First-principles data

MgGeO₃ (C2/m, monoclinic) by rigid-ion Morse (force field) → shear modulus (VRH average) 66.73 GPa, isotropic Young's modulus in the Voigt–Reuss–Hill (VRH) scheme 169.7 GPa, polycrystalline Poisson's ratio ν (Hill average) 0.272, longitudinal acoustic velocity (polycrystalline average) 6.997 km s⁻¹, polycrystalline shear wave velocity 3.919 km s⁻¹, Debye temperature from elastic constants 582.6 K; vs experiment: MgGeO3 (ilmenite structure, R-3): longitudinal speed of sound 7.97 km/s (polycrystal), transverse speed of sound 4.21 km/s (polycrystal)
Sn₂GeSeTe₂ (P3m1, trigonal) by PBE → shear modulus (VRH average) 19.35 GPa, isotropic Young's modulus in the Voigt–Reuss–Hill (VRH) scheme 47.94 GPa, single-crystal elastic constant C11 75.96 GPa, single-crystal elastic constant C12 19.28 GPa